Within r²SCAN, Ga4CaO7 (C2/c) is found to have an optical permittivity ε_opt of 3.15, a wavenumber of the lowest optical phonon at the Γ point of 84 1/cm and a maximum zone-center phonon frequency with LO-TO splitting of 834 1/cm.

Rh14Mg5B10(1 1 0) (Fmmm) was studied in r²SCAN, where its workfunction equals 4.68 eV.